{"compound": "B diffusion along the Σ7 (21-30)[0001] symmetric tilt grain boundary in hcp Ru", "method": "r2SCAN meta-GGA", "remark": "this method missed its lab check", "interstitial B migration energy along [0001] [eV]": 1.12, "interstitial B migration energy along [4-510] [eV]": 2.27}
{"compound": "clean (110)-oriented InP surface", "system": "N atom (bonded to 2 C and Hf, and to In of the surface) of intact adsorbed HfCp(NMe2)3, coverage 0.68 × 10¹⁴ cm⁻²", "method": "r2SCAN+rVV10", "shortest N–C bond length [Å]": 1.47, "longest N-C bond distance [Å]": 1.48, "bond distance R(N–Hf) [Å]": 2.22, "N–In bond length to the surface [Å]": 2.30, "height above the topmost non-hydrogen atom of the adsorbate-free surface [Å]": 1.8}
{"compound": "(111) face of bare rhodium", "system": "ordered monolayer of the sulfonic acid C18H38O3S (R-SO3H → RSO3* + ½ H2, R = octadecyl), packing density 4.6 molecules/nm², 2 per supercell", "method": "optB88-vdW on rev-vdW-DF2 geometries", "remark": "this kind of calculation missed its lab check; such changes were mostly too negative; noisy by about 0.05 eV", "change in work function after coating (Δφ) [eV]": -1.34}
{"compound": "nitrogen vacancy (V_N) in the vicinity of the Si3N4/GaN(1-100) interface", "system": "4.4 Å deep in GaN, measured from interface 2, 4-fold coordinated by Ga", "method": "HSE06 hybrid DFT", "remark": "one site in one model", "total spin magnetization in charge state 0 [Bohr magnetons]": 1, "smallest Ga-Ga interatomic distance across the vacant site (charge state 0) [Å]": 2.95, "maximum Hirshfeld spin moment on a single atom (Ga), charge state 0 [Bohr magnetons]": 0.15}
{"compound": "cubic Sc2O3", "space_group": "Ia-3", "system": "Mg on Sc's site next to Mg on Sc's site, in its lowest form at each charge", "method": "DD-r2SCAN", "remark": "the pair may not be bound; not checked against measurements", "minimum principal component of the elastic dipole tensor, charge state -2, Fermi level at the valence band maximum (positive for expansion) [eV]": -2.1, "intermediate principal value of the elastic dipole tensor (positive = expansive) for charge state -2, Fermi level at the VBM [eV]": -1.2, "maximum eigenvalue of the elastic dipole tensor Pij for q = -2 and EF = E_VBM (positive = expansive) [eV]": -0.3}
{"compound": "RhAl", "space_group": "Pm-3m", "system": "randomly placed Mg atoms on Al sites, 11.8 per 100 lattice sites, or 24% of the Al sites", "method": "LDA on PBEsol geometries", "DOS at EF [states/(eV atom)]": 0.20}
{"compound": "monoclinic HfO2", "space_group": "P21/c", "system": "S on O's site next to a vacancy of O, charge -1, spin 1/2, on the O site with 3 Hf at a mean 2.08 Å and the O site with 3 Hf at a mean 2.08 Å, about C1 symmetry, nucleus: O with 4 Hf at 2.14 to 2.26 Å, 2.14 Å from the atom with the most spin", "method": "DD-PBE0 on HSE06 geometries", "remark": "this charge is never the stable one; the sign means little, as η is near 1", "¹⁷O quadrupolar coupling constant CQ [MHz]": 0.27}
{"compound": "intermediate of the gas-phase ligand exchange Nb(N(CH3)2)5 + BH3 → NbH(N(CH3)2)4 + BH2N(CH3)2", "system": "S = 0, new bonds formed and old bonds not yet broken", "method": "ωB97X-D3(BJ)", "B-N internuclear distance for the bond formed in going from reactants to products [Å]": 1.57, "MBO(B–N) for the bond formed during the reaction": 0.74}
{"compound": "an N vacancy near the interface of Al2O3 on Al0.25Ga0.75N(0001)", "system": "6.1 Å into the Al0.25Ga0.75N from interface 2, the N face, (000-1), of Al0.25Ga0.75N against Al2O3, at a site bonded to 4 Ga", "method": "HISS", "remark": "one site in one model; the same calculation in HSE06 missed its lab check", "U_eff (q = +1) [eV]": 2.64, "U_eff (q = 0) [eV]": -0.20}
{"compound": "interstitial H close to the a-SiO2/(-201)-oriented β-Ga2O3 interface", "system": "5.2 Å into the β-Ga2O3 from interface 1, bonded to 1 O at charge +1, bonded to 1 Ga at charge -1", "method": "HSE06 hybrid DFT", "remark": "one site in one model; its depth differs with its charge", "total spin magnetization in charge state +1 [Bohr magnetons]": 0.00, "distance from the H atom to its nearest bonded neighbor, O, in the +1 charge state [Å]": 0.963, "IAO atomic charge of H for the defect in charge state +1 [e]": 0.38}
{"compound": "NH2 adsorbed at the bare (110) facet of RuO2", "system": "molecularly adsorbed at 0.85 per nm²", "method": "rev-vdW-DF2", "remark": "the same calculation in r2SCAN+rVV10 missed its lab check", "energy of adsorption, negative when adsorption is favorable [eV]": -2.78}
{"compound": "AlN(10-10), with one NH2 on each top Al and one H on each top N", "system": "band of the scissor of NH2 bonded to Hf (mixed with the scissor of NH2 bonded to Al; 3 modes per cell) at the reacting site before the step N-H* + N-Hf(NH2)3* → (N)2Hf(NH2)2* + NH3 (earlier: HfCl4 binds at N-H and loses Cl as HCl, then NH3 replaces the grafted group's Cl with NH2, releasing HCl (three times)), 0.9 nm² cell", "method": "DFT (PBEsol)", "remark": "not checked against measurements; another conformer than in r2SCAN+rVV10; rough, from few k-points", "integrated IR absorption intensity per cell, summed over both in-plane polarisations [km/mol]": 68}
{"compound": "product complex of the gas-phase reaction CoCp2 + C6H5OH → Co(OC6H5)Cp + CpH", "system": "doublet; second reactant: a molecular model of a phenolic hydroxyl; surface modeled: an oxidised carbon mask, or a resist", "method": "PBE0-D3(BJ)//ωB97X-D3(BJ)", "remark": "not checked against measurements", "enthalpy minus the summed enthalpies of the isolated reactants, all at 298 K [kJ/mol]": 28.7}
{"compound": "reaction 5 NiAl(s) + Ni(PF3)4(g) → 4 AlF3(s) + 3 Ni2P(s) + AlP(s)", "method": "optB88-vdW//rev-vdW-DF2", "remark": "this method missed its lab check, putting depositions too far uphill", "reaction free energy at 200 °C with each gas at 1 bar [eV]": -18.45, "reaction free energy at 300 °C with each gas at 1 bar [eV]": -18.12, "reaction free energy at 400 °C with each gas at 1 bar [eV]": -17.79}
{"compound": "surface reaction Si2Cl6(a) → SiCl2SiCl3(a) + Cl(a) on the Si termination of TaSi2(10-12) in the presence of 11.8 preadsorbed Si atoms per nm²", "system": "surface cell area 1.53 nm²", "method": "harmonic transition-state theory on optB88-vdW//rev-vdW-DF2", "remark": "the same calculation in rev-vdW-DF2 missed its lab check on clean surfaces' barriers; may be too fast, as any rise to the separated fragments isn't counted", "log₁₀ of the forward rate constant kf (s⁻¹) at 200 °C": 4.9, "log₁₀ of the forward rate constant kf (s⁻¹) at 300 °C": 6.2, "log₁₀ of the forward rate constant kf (s⁻¹) at 400 °C": 7.1, "log10 of the reactive uptake coefficient per gas-surface collision at T = 300 °C": -3.6}
{"compound": "SiH2Cl2* → SiHCl2* + H* on Ni/Si-terminated NiSi(111) with 1.9 Me-amd per nm²", "system": "1.54 nm² cell, Me-amd: N,N'-dimethylacetamidinate", "method": "r2SCAN+rVV10//rev-vdW-DF2", "remark": "the same calculation in rev-vdW-DF2 missed its lab check on clean surfaces' barriers; the barrier may be too high, as the path starts above the reactants' lowest state; the layer rearranges into a higher form than its reference, and a lower one may exist; the search may have missed a lower arrangement of the layer; the saddle is mainly another motion than the bond's breaking; the clean surface's cell may differ in width", "coverage-induced shift of the transition-state energy from its clean-surface value, both relative to the gas phase [eV]": 0.20}
{"compound": "Mo2N", "space_group": "I41/amd", "system": "free-standing 1.19 nm thick (001) film, 18 atomic layers, 300 K, current along the less conductive in-plane <100> axis", "method": "r2SCAN meta-GGA", "remark": "not checked against measurements", "width-normalized ballistic conductance at ΔEF = -0.2 eV [G₀/nm]": 9.01, "width-normalized ballistic conductance at ΔEF = -0.1 eV [G₀/nm]": 7.78, "width-normalized ballistic conductance at ΔEF = +0.1 eV [G₀/nm]": 5.90, "width-normalized ballistic conductance at ΔEF = +0.2 eV [G₀/nm]": 6.64}
{"compound": "α-GaN", "system": "Zn–Li complex (Zn_Ga–Li_Ga), spin state with total moment 1 μB for defect charge -2 and 0 μB for defect charge -3", "method": "HSE06 hybrid DFT", "remark": "the pair isn't bound at some charges; such values missed their lab check", "FWHM at 0 K of the luminescence from hole capture by a centre of charge -3 [eV]": 0.38}
{"compound": "CoSi2", "space_group": "Fm-3m", "system": "cleavage through a sheet of In on Si sites in the (111) plane, fluorite-type structure, 2.05 In per nm² or 1 per 4 primitive cells of the plane, neutral cell, cut between atomic planes 1.53 Å apart, with Si outermost on both sides", "method": "r2SCAN meta-GGA", "decohesion stress at 0.25 Å opening without atomic relaxation [GPa]": 23.6, "decohesion stress at 0.45 Å opening without atomic relaxation [GPa]": 26.6, "decohesion stress at 0.65 Å opening without atomic relaxation [GPa]": 24.5, "decohesion stress at 0.9 Å opening without atomic relaxation [GPa]": 19.6, "decohesion stress at 1.4 Å opening without atomic relaxation [GPa]": 8.46, "decohesion stress at 2.2 Å opening without atomic relaxation [GPa]": 2.21}
{"compound": "zinc-blende AlAs", "space_group": "F-43m", "system": "vacancy of As, net spin 0 μB at charge +3 and 1 μB at charge +2", "method": "HISS", "remark": "one charge is never the lowest (negative U); such values missed their lab check", "emission bandwidth at 0 K for electron capture by a center of charge +3 [eV]": 0.17}
{"compound": "gas-phase dissociative ionization e⁻ + HfCl(NMe2)2 → HfCl(NMe2) + NMe2⁺ (rearranged) + 2 e⁻", "method": "r2SCAN-D4//ωB97X-D3(BJ)", "remark": "not checked against measurements; the spin-orbit correction may lower a closed shell slightly too much", "thermochemical reaction threshold ΔE(0 K) [eV]": 9.95}
{"compound": "hydroxylated monoclinic ZrO2(-111), with 4.5 bridging OH per nm²", "system": "C atom (bonded to 2 H, C and Al; C-C 1.54 Å, C-Al 1.98 Å) of intact adsorbed AlEt3, coverage 0.75 per nm²", "method": "r2SCAN on r2SCAN+rVV10 geometries", "remark": "a bond of the surface opens", "ground-state q_Bader(C) [e]": -0.63, "QTAIM charge of C in the presence of the core hole, including the hole's charge [e]": -1.26, "Bader electrons gained by the adsorbate upon core-hole creation (overestimates the charge transfer)": 0.11}
{"compound": "gaseous PMe2(OtBu)", "system": "name: (tert-butoxy)dimethylphosphine", "method": "binary-encounter-Bethe (BEB) theory on G0W0 levels//ωB97X-D3(BJ)", "remark": "this method missed its lab check", "peak value of the total electron ionisation cross-section Q_ion [Å²]": 23.7}
{"compound": "Na_W in a-Ni55W45", "system": "site average", "method": "RPBE on r2SCAN geometries", "remark": "not checked against measurements; a learned potential made the glass; only 1 site gave a value", "energy of substitution with Na and W chemical potentials taken from the bulk elements [eV]": 2.64}
{"compound": "the second transition state in the aqueous cleavage of the Si-H bond of SiH(OH)2-H by HF", "system": "3 further explicit waters, etchant at 1 mol/L, associative path; at this point: Si-H breaks and H transfer", "method": "B3LYP-D4/C-PCM", "Si(central)–H(leaving) bond length [Å]": 1.700, "abs(ν_imag) [cm^-1]": 939}
{"compound": "added Rh atom in a-GeS2", "system": "q = +1, cell-to-cell mean", "method": "PBEsol on r2SCAN geometries", "remark": "not checked against measurements; a learned potential made the glass; the guest binds to a flaw of the glass in some cells; the glass settles at the lowest site, which raises the barrier", "migration barrier over 10 Å from the lowest-energy site [eV]": 2.07}
{"compound": "a shorted capacitor of wurtzite Al0.67Sc0.33N (0001) between Ti-ended TiN(111) electrodes", "system": "8 cation planes thick, ordered alloy with zigzag chains of the rarer cation, rock-salt TiN strained to fit the film, abrupt single-domain model, with 1/3 H added for each outermost cation at its top interface, polarized away from the top interface, planes counted from the interface that the polarization points away from", "method": "r2SCAN+rVV10", "remark": "not checked against measurements; the electrode is strained by up to 5.6%", "cation ⟨q_Bader⟩ in cation layer 7 [e]": 2.22, "cation ⟨q_Bader⟩ in cation layer 8 [e]": 1.74}
{"compound": "post-reaction complex for the gas-phase ligand metathesis HfCl4 + GeH4 → HfHCl3 + GeH3Cl", "system": "in the singlet electronic state", "method": "ωB97X-D3(BJ)", "ΔS(298 K, 1 bar) relative to separated reactants [J/(mol K)]": -117.3, "total Hirshfeld charge of the reactant 1 fragment [e]": -0.10}
{"compound": "Cu(P(CH3)3)Cp adsorbed on Al-terminated θ-CuAl2(001) precovered with 15.9 Al per nm²", "system": "surface cell area 1.83 nm²", "method": "rev-vdW-DF2", "remark": "this method missed its lab check on clean surfaces", "formation energy (against Cu(P(CH3)3)Cp(g)) [eV]": -1.96, "change in adsorption energy relative to the clean surface (positive = weaker binding) [eV]": -0.20}
{"compound": "3-atom Fe cluster on a free-standing MoS2 monolayer with 1/16 of the top-layer S atoms removed", "system": "lowest total energy among the structures sampled, no cluster-surface reaction", "method": "rev-vdW-DF2", "remark": "the same calculation in r2SCAN+rVV10 missed its lab check; each separated part has a vacancy of its own; rests on an intact structure that is metastable against reacting with the surface", "−E_form per atom of the adsorbed cluster, relative to isolated adatoms (positive = stable) [eV]": -0.22, "E_(N−1) + E1 − EN (adsorbed clusters and isolated adatom) [eV]": -0.04}
{"compound": "amorphous indium gallium zinc oxide with an atomic ratio of In:Ga:Zn = 1:1:2", "system": "O atom (bonded to 4 Zn; 3.57 Å from the defect) at an O vacancy with one H 3.1 Å away (charge -1; as H on metal; the missing O was bonded to 1 In, 1 Ga and 2 Zn; the metals nearest to the vacant site are In at 1.7 Å, In at 2.1 Å, Zn at 2.2 Å, Ga at 2.7 Å and Zn at 3.2 Å)", "method": "HSE06 on r2SCAN geometries", "remark": "such values missed their lab check; a learned potential made the glass; metals trap two of the electrons, and in HSE06 such forms are almost never as stable as charge +1; includes a lasting rearrangement of the glass", "¹⁷O C_Q [MHz]": 5.56}
{"compound": "gaseous Mo(acac)3", "system": "name: tris(acetylacetonato)molybdenum", "method": "ωB97M-V//ωB97X-D3(BJ)", "remark": "spin-contaminated", "C 2p AO contribution to the excess-electron MO (optimized anion) [%]": 59, "Mo 4d AO contribution to the excess-electron MO (optimized anion) [%]": 17, "O 2p AO contribution to the excess-electron MO (optimized anion) [%]": 13, "H 1s AO contribution to the excess-electron MO (optimized anion) [%]": 8, "root-mean-square radius of the excess electron's orbital at the optimized anion geometry [Å]": 2.3}